First-principles data

Task: estimate the HSE06 hybrid DFT result for the (010) surface of Sr2GeSe2S2 in Ama2 (terminated by S over 2 Se, Ge, Sr, S and 2 Sr, from the bulk band edges).
Answer: IP 8.4 eV